Computed values

Q: What does r²SCAN give for a (111) slab of YPdAu2 [P4/mmm]?
A: The surface energy σ is 0.84 J m-2.

Task: estimate the r²SCAN result for a (102) slab of Co3Al2Si [P4/mmm].
Answer: surface energy σ 2.36 J m-2

Q: What does r²SCAN give for the (311) surface of ZrNi4Zn [F-43m] (no spin)?
A: The surface energy σ is 2.24 J m-2.

Q: What does r²SCAN give for a (01-12) slab of rhombohedral trinickel diselenide (nonmagnetic calculation)?
A: The surface energy σ is 0.60 J m-2.

Task: estimate the r²SCAN result for a (101) slab of Rb2As3 [Fmmm].
Answer: surface energy σ 0.24 J m-2

Q: What does r²SCAN give for a (11-20) slab of Zr3TaCo8 [R3m]?
A: The surface energy σ is 2.48 J m-2.

Q: What does r²SCAN give for a (10-1) slab of wollastonite-type calcium metagermanate?
A: The surface energy σ is 0.76 J m-2.

Q: What does r²SCAN give for a (201) slab of CuIn2Se3I [Cm]?
A: The surface energy σ is 0.36 J m-2.

Q: What does r²SCAN give for a (112) slab of GdPd [Cmcm]?
A: The surface energy σ is 1.17 J m-2.

Q: What does r2SCAN+rVV10 give for a (101) slab of MgHg2Te3 [Cc]?
A: The surface energy σ is 0.32 J m-2.

Q: What does r²SCAN give for the (21-37) surface of Fe5Co2 [R-3m]?
A: The surface energy σ is 2.86 J m-2.

Q: What does r2SCAN+rVV10 give for a (001) slab of cobalt sulfarsenide [Pca21] (nonmagnetic calculation) (remark: may be polar)?
A: The surface energy σ is 1.49 J m-2.

Task: estimate the r²SCAN result for a (001) slab of orthorhombic perovskite neodymium gallate.
Answer: surface energy σ 1.51 J m-2

Task: estimate the r²SCAN result for a (101) slab of ordered Ag2Te0.5S2.5 [I4/m].
Answer: surface energy σ 0.37 J m-2

Task: estimate the r²SCAN result for the (061) surface of Mn2BeB2 [Cmmm].
Answer: surface energy σ 2.41 J m-2

Q: What does r2SCAN+rVV10 give for a (211) slab of LaTeCl [P4/nmm]?
A: The surface energy σ is 0.59 J m-2.

Task: estimate the r²SCAN result for a (11-3) slab of double perovskite NaLa2TaO6.
Answer: surface energy σ 0.97 J m-2

Q: What does r²SCAN give for a (110) slab of Fe2CoCu [I4/mmm]?
A: The surface energy σ is 2.46 J m-2.

Task: estimate the r²SCAN result for a (001) slab of Mo3Mn3B4 [Amm2].
Answer: surface energy σ 3.03 J m-2

Task: estimate the r2SCAN+rVV10 result for a (112) slab of Cu2BeSnS4 [I-4] (remark: may be polar).
Answer: surface energy σ 0.70 J m-2

Task: estimate the r²SCAN result for the (101) surface of LaMn4Al8 [I4/mmm].
Answer: surface energy σ 1.51 J m-2

Q: What does r2SCAN+U give for a (-111) slab of SrMgMn(PO4)2 [P-1]?
A: The surface energy σ is 0.64 J m-2.

Q: What does r²SCAN give for a (22-1) slab of CdSnGeAsP [P1]?
A: The surface energy σ is 0.70 J m-2.

Task: estimate the r²SCAN result for the (10-2) surface of G-La2Si2O7 [P21/c].
Answer: surface energy σ 0.81 J m-2